[ωB97M-V/C-PCM//B3LYP-D4] Si–O scission (cluster: Si(CH₃)₃-OSiH₃, model for: low-k OSG, etchant: NH₃, solvent: water), associative attack at 1 molar etchant, with 3 more water molecules included explicitly (remark: this method missed its lab check; the change with temperature is unreliable): log10 of the Eyring rate per bond in s⁻¹ (80 °C, 1 mol/L of etchant) = -7.1
[ωB97M-V/C-PCM//B3LYP-D4] aqueous Si(OH)₃-OB(OH)₂ + H2O reaction (Si-O cleavage, borosilicate glass cluster model), pure water, 3 explicit water molecules added, via the associative pathway (remark: this method missed its lab check; the change with temperature is unreliable): log10 of the Eyring rate per bond in s⁻¹ (80 °C, in pure water) = -1.3, log10 of the Eyring rate per bond in s⁻¹ (160 °C, in pure water) = -0.6
[LC-ωPBE-D3(BJ)/SMD//B3LYP-D4] wet-etch step in which HF in water breaks the Si-O bond of the SiO₂ cluster model Si(OH)₂F-OSi(OH)₃, associative attack at 1 molar etchant, with 3 more water molecules included explicitly (remark: this method missed its lab check; the change with temperature is unreliable): log10 of the Eyring rate per bond in s⁻¹ (80 °C, 1 mol/L of etchant) = 4.5
[PBE0-D3(BJ)/SMD//B3LYP-D4] wet-etch step in which aqueous HF₂⁻ breaks the Si-N bond of the SiCN cluster model Si(CH₂SiH₃)(OH)₂-NHSiH₃, associative attack at 1 molar etchant, with 3 more water molecules included explicitly (remark: this method missed its lab check; the change with temperature is unreliable; ωB97M-V's Si-N barriers are far below those from measured etch rates): log10 of the Eyring rate per bond in s⁻¹ (80 °C, 1 mol/L of etchant) = 1.0
[PBE0-D3(BJ)/SMD//B3LYP-D4] aqueous acid attack by H₃O⁺ on cluster-modeled TiO₂ (TiF₃-OTi(OH)₃) with hydrolytic Ti-O bond rupture, hydrolytic pathway, 1 M etchant, 3 added explicit waters (remark: this method missed its lab check; the change with temperature is unreliable; probably too high, as the hydronium must stay beside the bond; the metal has fewer neighbors than in many solids, so may react far more easily than its film; the metal may hold too few waters; ωB97M-V's barriers on metals are below measured ones; forms with a further bridge, which can be much lower, were left out): log10 of the Eyring rate per bond in s⁻¹ (80 °C, 1 mol/L of etchant) = 4.5, log10 of the Eyring rate per bond in s⁻¹ (160 °C, 1 mol/L of etchant) = 4.0
[ωB97M-V/C-PCM//B3LYP-D4] the aqueous cleavage of the Si-O bond of Si(OH)3-OZr(OH)3 (a cluster model of a silicate of Zr) by H3PO4, 3 further explicit waters, etchant at 1 mol/L, associative path (remark: this method missed its lab check; the change with temperature is unreliable; the metal has fewer neighbors than in many solids, so may react far more easily than its film; the metal may hold too few waters; forms with a further bridge, which can be much lower, were left out): log10 of the Eyring rate per bond in s⁻¹ (80 °C, 1 mol/L of etchant) = 2.5, log10 of the Eyring rate per bond in s⁻¹ (160 °C, 1 mol/L of etchant) = 4.3
[ωB97M-V/C-PCM//B3LYP-D4] HF₂⁻-induced Si–H bond rupture in SiH(SiH₃)₂-H (a molecular model of silicon) in aqueous media, no further explicit waters, etchant at 1 mol/L, associative path (remark: this method missed its lab check; the change with temperature is unreliable; with so few waters the separated reactants lie too high, so the etchant seems too reactive): log10 of the Eyring rate per bond in s⁻¹ (80 °C, 1 mol/L of etchant) = 0.5
[r2SCAN-D4/SMD//B3LYP-D4] HF₂⁻ attack on cluster-modeled low-k organosilicate (SiF₃-CH₃) in water with Si-C bond rupture, no further explicit waters, etchant at 1 mol/L, associative path (remark: this method missed its lab check; the change with temperature is unreliable; with so few waters the separated reactants lie too high, so the etchant seems too reactive): log10 of the Eyring rate per bond in s⁻¹ (80 °C, 1 mol/L of etchant) = -1.8
[LC-ωPBE-D3(BJ)/SMD//B3LYP-D4] Si(OH)₂F-OSiH₃ + NH₄⁺/F⁻ (aqueous Si–O cleavage, SiO₂ cluster model), microsolvated by 3 additional H2O, c(preassociated etchant) = 1 mol/L, associative path (remark: this method missed its lab check; the change with temperature is unreliable): log10 of the Eyring rate per bond in s⁻¹ (80 °C, 1 mol/L of preassociated etchant) = 0.5
[ωB97M-V/C-PCM//B3LYP-D4] wet-etch step in which aqueous H₂O₂ breaks the Sc-O bond of the Sc₂O₃ cluster model Sc(OH)₂(H₂O)-OSc(OH)₂(H₂O) while keeping its own O-O bond, 3 extra explicit H2O, [etchant] = 1 M, incoming ligand coordinates to the metal first (remark: this method missed its lab check; the change with temperature is unreliable; the metal has fewer neighbors than in many solids, so may react far more easily than its film; the metal may hold too few waters; ωB97M-V's barriers on metals are below measured ones; forms with a further bridge, which can be much lower, were left out): log10 of the Eyring rate per bond in s⁻¹ (80 °C, 1 mol/L of etchant) = 5.9
[r2SCAN-D4/SMD//B3LYP-D4] the aqueous oxidation of the Si-Si bond of SiH-Si at a corner of a ten-atom cage cut from silicon and capped with H, as on a (111) face (a cluster model of silicon) by H2O2, 3 further explicit waters, etchant at 1 mol/L, one-step oxidation (remark: this method missed its lab check; the change with temperature is unreliable): log10 of the Eyring rate per bond in s⁻¹ (80 °C, 1 mol/L of etchant) = -2.8
[LC-ωPBE-D3(BJ)/SMD//B3LYP-D4] aqueous cleavage of the Zn-O bond of Zn(OH)(H2O)2-OSn(OH)3 (a cluster model of an oxide of In, Ga, Zn or Sn, such as IGZO or ITO) by F⁻, 3 extra explicit H2O, [etchant] = 1 M, incoming ligand coordinates to the metal first (remark: this method missed its lab check; the change with temperature is unreliable; the metal has fewer neighbors than in many solids, so may react far more easily than its film; the metal may hold too few waters; ωB97M-V's barriers on metals are below measured ones; forms with a further bridge, which can be much lower, were left out): log10 of the Eyring rate per bond in s⁻¹ (80 °C, 1 mol/L of etchant) = 7.1
[LC-ωPBE-D3(BJ)/SMD//B3LYP-D4] aqueous cleavage of the Ti-N bond of Ti(OOH)(OH)2-NHTi(OH)3 (a cluster model of titanium nitride in peroxide) by H3PO4, 3 extra explicit H2O, [etchant] = 1 M, incoming ligand coordinates to the metal first (remark: this method missed its lab check; the change with temperature is unreliable; the metal has fewer neighbors than in many solids, so may react far more easily than its film; the metal may hold too few waters; ωB97M-V's barriers on metals are below measured ones; forms with a further bridge, which can be much lower, were left out): log10 of the Eyring rate per bond in s⁻¹ (80 °C, 1 mol/L of etchant) = 7.5, log10 of the Eyring rate per bond in s⁻¹ (160 °C, 1 mol/L of etchant) = 6.5
[LC-ωPBE-D3(BJ)/SMD//B3LYP-D4] cleavage by aqueous H₃PO₄ of the Si-O bond of the Si(OH)₂-O unit in cyclic Si(OH)₂O(SiH₂O)₂ (a model cluster for strained SiO₂), associative attack at 1 molar etchant, with 3 more water molecules included explicitly (remark: this method missed its lab check; the change with temperature is unreliable): log10 of the Eyring rate per bond in s⁻¹ (80 °C, 1 mol/L of etchant) = 0.1, log10 of the Eyring rate per bond in s⁻¹ (160 °C, 1 mol/L of etchant) = 0.4
[LC-ωPBE-D3(BJ)/SMD//B3LYP-D4] the aqueous cleavage of the Ge-O bond of Ge(OH)3-OGeH3 (a cluster model of GeO2) by H3PO4, 3 further explicit waters, etchant at 1 mol/L, associative path (remark: this method missed its lab check; the change with temperature is unreliable): log10 of the Eyring rate per bond in s⁻¹ (80 °C, 1 mol/L of etchant) = 5.0, log10 of the Eyring rate per bond in s⁻¹ (160 °C, 1 mol/L of etchant) = 4.3
[ωB97M-V/C-PCM//B3LYP-D4] Si(OSiH₃)₂(SiH₃)-SiH₃ + HF₂⁻ reaction in water (Si-Si cleavage, cluster model of Si under native SiO_x), associative attack at 1 molar etchant, with 3 more water molecules included explicitly (remark: this method missed its lab check; the change with temperature is unreliable; B3LYP-D4 and ωB97M-V disagree, so the saddle may be misplaced): log10 of the Eyring rate per bond in s⁻¹ (80 °C, 1 mol/L of etchant) = 2.2
[ωB97M-V/C-PCM//B3LYP-D4] Ti(OH)₃-NHTi(OH)₃ + H₃O⁺ acid hydrolysis reaction (aq, Ti–N cleavage, cluster model of oxidized Ti nitride surface), hydrolytic pathway, 1 M etchant, 3 added explicit waters (remark: this method missed its lab check; the change with temperature is unreliable; the metal has fewer neighbors than in many solids, so may react far more easily than its film; the metal may hold too few waters; ωB97M-V's barriers on metals are below measured ones; forms with a further bridge, which can be much lower, were left out): log10 of the Eyring rate per bond in s⁻¹ (80 °C, 1 mol/L of etchant) = 8.9, log10 of the Eyring rate per bond in s⁻¹ (160 °C, 1 mol/L of etchant) = 10.0
[PBE0-D3(BJ)/SMD//B3LYP-D4] wet-etch step in which HCl in water breaks the Ga-As bond of the GaAs cluster model Ga(OH)₂(H₂O)-AsH₂, reactants plus 3 explicit H2O, preformed etchant complex conc. 1 M, direct non-adduct route (remark: this method missed its lab check; the change with temperature is unreliable; a lower path may exist; the metal has fewer neighbors than in many solids, so may react far more easily than its film; the metal may hold too few waters; ωB97M-V's barriers on metals are below measured ones): log10 of the Eyring rate per bond in s⁻¹ (80 °C, 1 mol/L of preassociated etchant) = 1.0
[ωB97M-V/C-PCM//B3LYP-D4] the aqueous cleavage of the Si-C bond of Si(OSiH3)(OH)2-CH3 (a cluster model of a low-k organosilicate) by acid hydrolysis with H3O⁺, 3 further explicit waters, etchant at 1 mol/L, dissociative path (remark: this method missed its lab check; the change with temperature is unreliable; probably too high, as the hydronium must stay beside the bond): log10 of the Eyring rate per bond in s⁻¹ (80 °C, 1 mol/L of etchant) = -14.5, log10 of the Eyring rate per bond in s⁻¹ (160 °C, 1 mol/L of etchant) = -11.3
[ωB97M-V/C-PCM//B3LYP-D4] the aqueous cleavage of the Si-N bond of Si(NH2)2-NH in the ring Si(NH2)2NH(SiH2NH)2 (a cluster model of silicon nitride) by OH⁻, 3 further explicit waters, etchant at 1 mol/L, associative path (remark: this method missed its lab check; the change with temperature is unreliable; ωB97M-V's Si-N barriers are far below those from measured etch rates): log10 of the Eyring rate per bond in s⁻¹ (80 °C, 1 mol/L of etchant) = -2.3
[DLPNO-CCSD(T)/CBS//B3LYP-D4 plus ωB97M-V/SMD solvation] aqueous cleavage of the Al-N bond of [Al(OH)3-NH2]⁻ (a cluster model of AlN in an alkali) by H2O2 (keeping its O-O bond), 3 extra explicit H2O, [etchant] = 1 M, incoming ligand coordinates to the metal first (remark: this method missed its lab check; the change with temperature is unreliable; the metal has fewer neighbors than in many solids, so may react far more easily than its film; the metal may hold too few waters; ωB97M-V's barriers on metals are below measured ones): log10 of the Eyring rate per bond in s⁻¹ (80 °C, 1 mol/L of etchant) = 6.4
[DLPNO-CCSD(T)/CBS//B3LYP-D4 plus ωB97M-V/SMD solvation] the aqueous cleavage of the Si-O bond of Si(OH)2F-OSiH3 (a cluster model of SiO2) by NH3, 3 further explicit waters, etchant at 1 mol/L, associative path (remark: this method missed its lab check; the change with temperature is unreliable): log10 of the Eyring rate per bond in s⁻¹ (80 °C, 1 mol/L of etchant) = -5.5
[LC-ωPBE-D3(BJ)/SMD//B3LYP-D4] cleavage of the Si–Ge bond by aqueous F⁻ in the Si(SiH₃)₂(OH)-GeH₃ cluster model of SiGe, associative attack at 1 molar etchant, with 3 more water molecules included explicitly (remark: this method missed its lab check; the change with temperature is unreliable; rough, as its top isn't a saddle; a lower path may exist; ωB97M-V's barriers for Ge and SiGe are far above those from measured etch rates): log10 of the Eyring rate per bond in s⁻¹ (80 °C, 1 mol/L of etchant) = -1.5
[ωB97M-V/C-PCM//B3LYP-D4] aqueous cleavage of the Si-O bond of Si(CH2SiH3)(OH)2-OSiH3 (a cluster model of a low-k film or a silane's monolayer) by OH⁻, associative attack at 1 molar etchant, with 3 more water molecules included explicitly (remark: this method missed its lab check; the change with temperature is unreliable): log10 of the Eyring rate per bond in s⁻¹ (80 °C, 1 mol/L of etchant) = 4.1
[r2SCAN-D4/SMD//B3LYP-D4] reaction of Si(OH)F₂-OH with HF in water that breaks the Si-O bond, associative attack at 1 molar etchant, with 3 more water molecules included explicitly (remark: this method missed its lab check; the change with temperature is unreliable): log10 of the Eyring rate per bond in s⁻¹ (80 °C, 1 mol/L of etchant) = 7.6
[ωB97M-V/C-PCM//B3LYP-D4] oxidation of the Ge–H bond in the SiGe cluster model GeH(SiH₃)(OH)–H by H₂O₂ in aqueous solution, single-step oxidation in 1 M etchant, 3 extra water molecules treated explicitly (remark: this method missed its lab check; the change with temperature is unreliable; B3LYP-D4 and ωB97M-V disagree, so the saddle may be misplaced; probably too high, as this functional overestimates saddles with a long O-O bond; ωB97M-V's barriers for Ge and SiGe are far above those from measured etch rates): log10 of the Eyring rate per bond in s⁻¹ (80 °C, 1 mol/L of etchant) = -12.6
[r2SCAN-D4/SMD//B3LYP-D4] aqueous acid attack by H₃O⁺ on cluster-modeled Y₂O₃ (Y(OH)F(H₂O)-OY(OH)₂(H₂O)) with hydrolytic Y-O bond rupture, hydrolytic pathway, 1 M etchant, 3 added explicit waters (remark: this method missed its lab check; the change with temperature is unreliable; the metal has fewer neighbors than in many solids, so may react far more easily than its film; the metal may hold too few waters; ωB97M-V's barriers on metals are below measured ones; forms with a further bridge, which can be much lower, were left out): log10 of the Eyring rate per bond in s⁻¹ (80 °C, 1 mol/L of etchant) = 6.9, log10 of the Eyring rate per bond in s⁻¹ (160 °C, 1 mol/L of etchant) = 7.8
[ωB97M-V/C-PCM//B3LYP-D4] the aqueous cleavage of the Si-O bond of Si(NH2)3-OSiH3 (a cluster model of silicon oxynitride) by HF2⁻, 3 further explicit waters, etchant at 1 mol/L, associative path (remark: this method missed its lab check; the change with temperature is unreliable; probably overstates the barrier, as another protonated group would leave first): log10 of the Eyring rate per bond in s⁻¹ (80 °C, 1 mol/L of etchant) = 1.4
[DLPNO-CCSD(T)/CBS//B3LYP-D4 plus ωB97M-V/SMD solvation] aqueous cleavage of the Si-B bond of SiH2(OH)-BH3⁻ (a cluster model of boron-doped silicon) by HF2⁻, direct mechanism with no adduct intermediate, 3 additional explicit waters, etchant concentration 1 mol/L (remark: this method missed its lab check; the change with temperature is unreliable; continuum solvation is poor at so high a charge): log10 of the Eyring rate per bond in s⁻¹ (80 °C, 1 mol/L of etchant) = -6.7
[LC-ωPBE-D3(BJ)/SMD//B3LYP-D4] Si–Si bond rupture in aqueous medium with F⁻ as the etching species (silicon represented by the cluster Si(SiH₃)₂(OH)–SiH₃), no further explicit waters, etchant at 1 mol/L, associative path (remark: this method missed its lab check; the change with temperature is unreliable; with so few waters the separated reactants lie too high, so the etchant seems too reactive): log10 of the Eyring rate per bond in s⁻¹ (80 °C, 1 mol/L of etchant) = 6.5
[r2SCAN-D4/SMD//B3LYP-D4] the aqueous cleavage of the Si-N bond of Si(NHSiH3)(OSiH3)(OH)-NHSiH3 (a cluster model of silicon oxynitride) by HF, 3 further explicit waters, etchant at 1 mol/L, associative path (remark: this method missed its lab check; the change with temperature is unreliable; ωB97M-V's Si-N barriers are far below those from measured etch rates): log10 of the Eyring rate per bond in s⁻¹ (80 °C, 1 mol/L of etchant) = 4.2
[ωB97M-V/C-PCM//B3LYP-D4] cleavage of the Ge–O bond by HF in water for the GeF₃-OSiH₃ cluster model of oxidized SiGe, associative attack at 1 molar etchant, with 3 more water molecules included explicitly (remark: this method missed its lab check; the change with temperature is unreliable): log10 of the Eyring rate per bond in s⁻¹ (80 °C, 1 mol/L of etchant) = 5.1